Simulation summary

Compound & Case & Theory & Remark & Result \\
\hline
NiSi$_{2}$-on-NiSi$_{2}$(111) thermal ALD (Si-terminated starting surface, Ni(CO)$_{4}$ pulse then SiH$_{4}$ pulse) & doses: 10 Pa for 2 s then 100 Pa for 10 s, with 5 s purges & a mean-field microkinetic model on r²SCAN+rVV10//rev-vdW-DF2 (worse than guessing on published processes) & this model missed its lab check; growth from the precursor alone may be false; the model has no sink for the precursor's carbon, so any that stays limits growth; saturation is unsure, as dense layers rebuild the surface; self-limited growth, off the film's composition & net GPC (Ni, 300 °C) 3.5 atoms/nm²; net GPC (Si, 300 °C) 3.4 atoms/nm² \\
AB-type thermal ALD of NiSi on Ni/Si-terminated NiSi(111) (A = NiCp(NO), B = SiH$_{3}$N(CH$_{3}$)$_{2}$) & doses: 10 Pa for 2 s then 100 Pa for 10 s, with 5 s purges & a mean-field microkinetic model on optB88-vdW//rev-vdW-DF2 (worse than guessing on published processes) & this model missed its lab check; the model has no sink for the precursor's carbon, so any that stays limits growth; saturation is unsure, as dense layers rebuild the surface; no growth of NiSi, with solid SiO2 favoured; that may be false, as this functional puts deposition too far uphill; not yet steady & net GPC (Ni, 400 °C) 0.00 atoms/nm²; net GPC (Si, 400 °C) 0.00 atoms/nm² \\